Calculated properties

[MACE-MPA-0 (machine-learned potential)] Pd6SiSb (space group No. 123): E_form = -0.39 eV/atom
[optPBE-vdW] 2H-NbS2, initial structure trigonal prismatic 2H: E_form = -1.21 eV/atom [measured: NbS2 (phase not stated): formation enthalpy -356 kJ/mol, or -1.23 eV/atom (298.15 K)]
[PBEsol] YTaN2O (space group No. 26): E_form = -2.07 eV/atom
[HSE06] BaMoPO6 (space group No. 149) (remark: doubtful: it includes the strain energy of another functional's geometry): E_form = -2.35 eV/atom
[PET-OMat-S (machine-learned potential)] MgNa2SiSe4 (space group No. 121): E_form = -0.89 eV/atom
[r2SCAN] CoRh (space group No. 62): E_form = 0.00 eV/atom
[HSE06] Co3Ni4Pt (space group No. 10) (remark: doubtful: it includes the strain energy of another functional's geometry): E_form = -0.17 eV/atom
[r2SCAN] Ti2Si5C7 (space group R3m): E_form = -0.28 eV/atom
[RPA@r²SCAN] SiSe (space group No. 225): E_form = 0.12 eV/atom
[SevenNet-0 (machine-learned potential)] Ru2Si (space group P63/mmc): E_form = -0.34 eV/atom
[r²SCAN+rVV10] Pt3MoSe6Te2 (space group Pmm2) (remark: doubtful: it includes the strain energy of another functional's geometry): E_form = -0.13 eV/atom
[r2SCAN] Hf2Ti2Cr3N7 (space group No. 160) (remark: doubtful: it includes the strain energy of another functional's geometry): E_form = -1.44 eV/atom
[WC] SrZnSi (space group No. 187): E_form = -0.44 eV/atom
[SevenNet-0 (machine-learned potential)] Ir2HgGa (space group No. 131): E_form = 0.11 eV/atom
[AM05] TaNb2TiCo8 (space group No. 156) (remark: doubtful: it includes the strain energy of another functional's geometry): E_form = -0.21 eV/atom
[LDA] Mg4Bi2O (space group I4/mmm) (remark: doubtful: it includes the strain energy of another functional's geometry): E_form = -0.99 eV/atom
[rVV10] C10H5ClF2As2OS (space group P-1): E_form = -0.18 eV/atom
[MACE-MPA-0 (machine-learned potential)] Mn3Pt4In (space group No. 139) (remark: not the ground state): E_form = -0.42 eV/atom
[MACE-MPA-0 (machine-learned potential)] MnFe3Ga4 (space group No. 123): E_form = -0.08 eV/atom
[PET-OMat-S (machine-learned potential)] In5N3As2 (space group R3m): E_form = 0.13 eV/atom
[rMS-RPBEl] La4HfZrO10 (space group No. 38) (remark: doubtful: it includes the strain energy of another functional's geometry): E_form = -3.35 eV/atom
[HSE06] Zr2PdNi3In2 (space group P-4m2): E_form = -0.56 eV/atom
[LAK] Mg2Hg2BeZn3S8 (space group Pm) (remark: doubtful: it includes the strain energy of another functional's geometry): E_form = -0.94 eV/atom
[r2SCAN] Pr2O2Te (space group No. 164) (remark: doubtful: the cell isn't fully relaxed): E_form = -3.21 eV/atom